Formula; Space group; System; Functional; Remark; Result
gaseous Sc(NH2NH)Cl2; -; -; ωB97X-D3(BJ); -; electric dipole moment 5.60 D
hexagonal Ti; P6_3/mmc; Si_Ti defect; r2SCAN meta-GGA; -; "magnetic moment on the Si atom 0.0 μB; trace of the relaxation volume tensor -7.2 Å3; minimum Si-Ti distance 2.79 Å"
the gas-phase dissociative electron attachment e⁻ + BeI2 → BeI + I⁻; -; -; r2SCAN-D4//ωB97X-D3(BJ); not checked against measurements; 0 K thermochemical threshold energy 0.89 eV
gas-phase silylation Ir(acac)(cod) + Si2H6 → Ir(SiH3)(cod) + SiH3OC(CH3)(CHC(CH3)(O)); -; acac: acetylacetonate, cod: 1,5-cyclooctadiene; ωB97M-V//ωB97X-D3(BJ); -; "Eckart tunnelling correction κ for the highest-energy TS at 100 °C 1; Eckart tunnelling correction κ for the highest-energy TS at 200 °C 1; Eckart tunnelling correction κ for the highest-energy TS at 300 °C 1; Eckart tunnelling correction κ for the highest-energy TS at 400 °C 1"
encounter complex for gas-phase conversion of MoO2I2 and AlH(CH3)2 into MoH(O)2I and Al(CH3)2I by ligand exchange; -; spin singlet; r2SCAN-D4//ωB97X-D3(BJ); not checked against measurements; relative enthalpy at 298 K (vs. separated reactants) -90.8 kJ/mol
wurtzite AlN; P63mc; Pb on Al's site, charge -1, no free-carrier scattering, averaged over directions; HSE06 (partly with r2SCAN force constants) + T-matrix and Boltzmann transport; "the same calculation in r2SCAN missed its lab check on dopants that give free carriers; the defect's scattering is probably a little low"; "concentration of defects at which the phonon thermal conductivity at 300 K falls by 10% 1.2e+18 cm⁻³; concentration of defects at which the phonon thermal conductivity at 300 K falls by 50% 2.7e+19 cm⁻³"
wurtzite AlN co-doped with Zn (16.7% of cation sites) and Si (16.7% of cation sites); -; (0001) film, εxx = εyy = +1%, single SQS cell (Al32Zn8Si8N48); r2SCAN meta-GGA; the same calculation in r2SCAN+rVV10 missed its lab check; thickness-mode electromechanical coupling coefficient kt² 5.1 %
glassy InGaZnO4; -; "O atom (bonded to 1 In, 1 Ga and 2 Zn; 2.62 Å from the defect) at an O vacancy holding one H (charge +1; as H on metal; the missing O was bonded to 1 In and 3 Zn; nearest metals Zn at 1.8 Å, Zn at 2.0 Å, In at 2.2 Å, Zn at 2.6 Å and Ga at 3.3 Å)"; HSE06 on r2SCAN geometries; "such values missed their lab check; a learned potential made the glass"; ¹⁷O NMR quadrupolar coupling parameter C_Q 2.60 MHz
dissociation of adsorbed CH3CHCH2 into adsorbed CH3CHCH and H on the Al/Co-terminated CoAl(110) surface; -; -; rev-vdW-DF2; -; "C-H separation at the saddle point for the dissociating bond 1.68 Å; imaginary frequency of the transition state (magnitude, rigid slab) 697 1/cm; net Bader charge of the adsorbate at the transition state -0.75 e; ZPVE correction to the forward barrier height -0.13 eV"
ZrO2:Ge (Pca2₁, Ge on 6.25% of cation sites); -; biaxially strained (-1%) (001) film, single Zr30Ge2O64 SQS, coherent polarization reversal, O-crossing path through Pbcm (cation planes traversed); r2SCAN meta-GGA; not checked against measurements; "ΔEsw (switching barrier) 153.5 meV per formula unit; energy offset of the reversed-polarization state from the starting state, without dopant migration 0.3 meV per formula unit; ½ΔP on switching, c-axis component 77.3 μC cm⁻²"
Si(100)-(2×1):H with one H on each dimer atom; -; "etch step (*Si)SiI3 + I(g) → *Si• + SiI4(g) (I• breaking the last Si-Si back bond; once the site has reacted with 2 HI), lateral cell area of 1.18 nm²"; HSE06-D3(BJ)//r2SCAN+rVV10; "not checked against measurements; its electronic state is in doubt; other bonds change too"; desorption energy (E_des) of the gas-phase product 0.75 eV
LuPtIn; P-62m; r2SCAN structure; LAK + Boltzmann transport with a constant mean free path; not checked against measurements; "transverse ordinary magnetoresistance Δρ/ρ0 (three-axis mean, B × mean free path = 100 T·nm) 3.1 %; transverse ordinary magnetoresistance Δρ/ρ0 (three-axis mean, B × mean free path = 1000 T·nm) 52 %; ordinary (orbital) longitudinal magnetoresistance averaged over three axes at a field–mean-free-path product of 100 T nm 1.1 %; ordinary (orbital) longitudinal magnetoresistance averaged over three axes at a field–mean-free-path product of 1000 T nm 18 %"
CH2CHCCH on Cu(111); -; -; optB88-vdW//rev-vdW-DF2; the same calculation in rev-vdW-DF2 missed its lab check on binding energies; "Gibbs adsorption energy within the harmonic approximation at 200 °C and 10 Pa -0.01 eV; Gibbs adsorption energy within the harmonic approximation at 300 °C and 10 Pa 0.27 eV; Gibbs adsorption energy within the harmonic approximation at 400 °C and 10 Pa 0.54 eV"
disordered RuO2/Ru(0001) with 3.8 OH nm⁻², a stand-in for ruthenium's native oxide; -; reaction OH* + aniline → NHPh* + H2O, 1.57 nm² surface unit cell, gas-phase pressure of 10 Pa; transition-state theory on r2SCAN+rVV10; "this method missed its lab check on sticking probabilities; a lower path may exist; no saddle was found; one patch of a glass that a learned potential made"; log10 of the reaction probability at 250 °C -0.7
gas-phase reaction GeH3(NEt2) → GeH4 + EtN=CHMe; -; -; PBE0-D3(BJ); not checked against measurements; "ΔH‡_298K for a single step 299.9 kJ/mol; ΔS‡ (298 K, 1 bar), one step 4 J/(mol K)"
non-polar orthorhombic (Pbcn) HfO2 with uncompensated vacancies on 1.56% of the O sites; -; epitaxially constrained to the polar phase's -2% biaxially strained (001) plane, in its own most stable orientation, Hf32O63 cell; HSE06 on r2SCAN+rVV10 geometries; not checked against measurements; "ΔE_HOMO relative to the polar Pca2_1 film, aligned at the anions 0.08 eV; CBM position referenced to the CBM of the polar Pca21 film, using anion alignment 0.14 eV"
amorphous Ga-Zn oxide (Ga:Zn = 5:1); -; "O atom (bonded to 3 Ga; 3.58 Å from the defect) at interstitial H (charge +1; as a hydroxyl; nearest metals Ga at 2.3 Å, Ga at 2.4 Å, Ga at 2.5 Å, Ga at 2.5 Å and Ga at 3.1 Å)"; HSE06 on r2SCAN geometries; "such values missed their lab check; a learned potential made the glass"; ¹⁷O NMR quadrupolar coupling parameter C_Q 5.32 MHz
thiophene adsorbed on Ru(0001), with a quarter layer of O in hcp hollows (2×2); -; molecular adsorption, coverage 0.99 nm⁻²; r2SCAN+rVV10; "partly dissociated, with a bond stretched by over 18%; a bond of the surface opens"; "shortest bond length between an C atom of the adsorbate and an Ru atom of the surface 2.16 Å; shortest bond length between an S atom of the adsorbate and an Ru atom of the surface 2.34 Å; shortest bond length between an C atom of the adsorbate and an O atom of the surface 1.32 Å; largest adsorption-induced change in S-C bond length 0.331 Å; largest adsorption-induced change in C-C bond length 0.142 Å; largest adsorption-induced change in C-H bond length 0.023 Å"
amorphous SiO2 with 4.1×10¹⁴ OH/cm²; -; "tetrakis(tert-butoxo)hafnium adsorbed on a full inhibitor layer of bis(dimethylamino)dimethylsilane (bound by SiMe2(NMe2)2 + H* → SiC4H12N* + C2H7N; 2.1 per nm²), less one molecule per cell,, 1.45 nm² surface unit cell, gas-phase pressure of 10 Pa"; transition-state theory on r2SCAN+rVV10; "not checked against measurements; crowded by its periodic images; one patch of a glass that a learned potential made; the reference layer relaxed to a lower form; the slab has a lower form; with estimated vibrations"; log₁₀ of the equilibrium fractional surface coverage of the undissociated molecule at 250 °C, reactions excluded -7.6
Si2N2O; Cmc21; O on N's site next to a vacancy of Si, charge -2, spin 1/2, about C1 symmetry, nucleus: O with 2 Si at 1.62 Å, part of the defect, 3.04 Å from the atom with the most spin; DD-PBE0 on HSE06 geometries; -; "isotropic ¹⁷O HFCC 2.00 MHz; electron–nuclear dipolar coupling constant T for ¹⁷O (A∥ = A_iso + 2T) -0.26 MHz; electric quadrupole interaction constant eQV_zz/h of O-17 -4.98 MHz; atomic spin population (Voronoi partitioning) -0.001 electrons"
tetragonal MoSi2; I4/mmm; solute Ta atoms, Δμi ≤ 0 and vacancy E_f ≥ 0 as the only bounds on the rich limits, no limits from other compounds; RPBE on r2SCAN geometries; "the same calculation in r2SCAN missed its lab check; may not be converged with the cell's size; this route is in doubt"; "Q (V_Mo mechanism, equilibrium, Mo-rich, from the most stable site) 9.43 eV; equilibrium Ea for Mo-vacancy-assisted diffusion from the ground-state site, Si-rich 8.05 eV"
bcc Mo; -; B diffusing interstitially, path: the lowest for long-range travel; r2SCAN meta-GGA; -; Em 1.30 eV
4H-SiC; -; (As_Si + F_i) complex, global-minimum configuration found for each charge state; HSE06 hybrid DFT; not checked against measurements; "relaxation volume ΔV_rel of the 0 charge state 10.3 Å3; slope of the defect formation energy versus biaxial strain in the (001) plane (tensile positive) for charge state 0 -259 meV/%; strain sensitivity of the defect formation energy under [100] uniaxial tensile stress, signed minimum over orientations (q = 0) -106 meV/%; strain derivative of the defect formation energy for uniaxial stress along [100] (tensile strain positive), charge state 0, maximum over defect orientations -94 meV/%"
Cl adsorbed on fluorite-type PtAl2(110) (one atom per surface cell); -; 148 Å² surface supercell; r2SCAN meta-GGA; not checked against measurements; "share of surface-reflected electrons that conserve k∥ 0.87; R_inter (fraction of electrons reflected into another band) 0.24"
Cu2O(100) with a bridging OH density of 5.6 nm⁻², as a model of the native oxide on Cu; -; reaction Ru(C6H6)(chd) → Ru(C6H6)* + chd (Ru(C6H6)(chd) = (benzene)(1,3-cyclohexadiene)ruthenium), lateral cell area: 1.43 nm²; r2SCAN+rVV10; not checked against measurements; ΔE, separated reactants → separated products 1.57 eV
CH2N adsorbed on Si-terminated tetragonal WSi2(112); -; -; r2SCAN+rVV10//rev-vdW-DF2; the same calculation in rev-vdW-DF2 missed its lab check; reaction energy to form it from the gases CH4, NH3 and H2 0.99 eV
isolated W atom on a suspended pristine 1H-WS2 monolayer; -; -; RPBE on r2SCAN+rVV10 geometries; the same calculation in r2SCAN+rVV10 missed its lab check; energy at the penetration transition state, referenced to the free atom 1.49 eV
aqueous cleavage of the Si-H bond of Si(SiH3)3-H (a cluster model of silicon) by HF with H3O⁺; -; reactants plus 3 explicit H2O, preformed etchant complex conc. 1 M, direct non-adduct route; r2SCAN-D4/SMD//B3LYP-D4; this method missed its lab check; "Gibbs free energy of association of the separated reactants into the reactant complex at 25 °C 33.6 kJ/mol; ΔGTS relative to the free reactants at 25 °C (Si–F formed, Si–H broken, 3 H transferred) 105.1 kJ/mol; ΔGPC relative to isolated reactants (T = 25 °C) -14.6 kJ/mol"
gas-phase dissociation Ru(allyl)(cod) → Ru(allyl) + cod; -; cod: 1,5-cyclooctadiene; ωB97M-V//ωB97X-D3(BJ); not checked against measurements; bond dissociation energy at 0 K 2.93 eV
Ir(111), with a quarter layer of O in fcc hollows (2×2); -; lateral cell area of 1.02 nm²; rev-vdW-DF2//r2SCAN+rVV10; -; electron work function 5.85 eV
aqueous cleavage of the B-N bond of B(NH2)(OH)-NHB(NH2)2 (a cluster model of boron nitride) by acid hydrolysis with H3O⁺; -; associative attack at 1 molar etchant, with 3 more water molecules included explicitly; PBE0-D3(BJ)/SMD//B3LYP-D4; this method missed its lab check; "Gibbs free energy of association of the separated reactants into the reactant complex at 25 °C -10.6 kJ/mol; activation free energy from the separated reactants to the first transition state (B–O bond formation) at 25 °C 15.5 kJ/mol; ΔG for forming the first intermediate, an adduct, from the separate reactants at 25 °C -2.8 kJ/mol; ΔG(TS2, 2 H transfers) vs. separated reactants at 25 °C -3.2 kJ/mol; Gibbs free energy change from the separated reactants to the second intermediate, an adduct, at 25 °C -33.5 kJ/mol; free energy of the third transition state (3 hydrogen transfers) relative to the isolated reactants at 25 °C 3.6 kJ/mol"
orthorhombic ZrHfO4; Cmmm; La_Hf defect, Δμi = 0 for all elements, relative to the elemental phases; r2SCAN with HSE06 band edges; not checked against measurements; "defect formation energy at mid-gap 2.10 eV; equilibrium charge state for a mid-gap Fermi level -1 e"